DFT-HSE06 predicts that extra H atom at an interstitial site near the amorphous Al2O3/amorphous InGaZn4O7 interface (z = 1.5 Å into a-Al2O3 (z = 0 at interface 2), nearest bonded atoms 1 O at q = +1 and 2 Al at q = -1) (remark: one site in one model; one charge is only metastable; its depth differs with its charge; this method missed its lab check) has a thermodynamic transition level ε(+1/-1) relative to the valence band maximum of amorphous Al2O3 of 3.44 eV and a trap level (+1/-1) below EC of a-Al2O3 of 1.99 eV. HSE06 (partly with r2SCAN force constants) + T-matrix and Boltzmann transport predicts that Sn on Ga's site in ZnInGaO4 in R3m (ordered model, charge +1, no free-carrier scattering, 1e20 defects/cm³) (remark: the same calculation in r2SCAN missed its lab check on dopants that give free carriers; the defect's scattering is probably a little low; the real, disordered material conducts heat much less well) has an average rate of phonon scattering by defects at 0.5 THz of 0.0052 ns⁻¹, an average rate of phonon scattering by defects at 1 THz of 0.089 ns⁻¹, an average rate of phonon scattering by defects at 1.5 THz of 0.53 ns⁻¹, an average rate of phonon scattering by defects at 2 THz of 2.0 ns⁻¹, an average rate of phonon scattering by defects at 3 THz of 23 ns⁻¹ and an average rate of phonon scattering by defects at 4 THz of 27 ns⁻¹.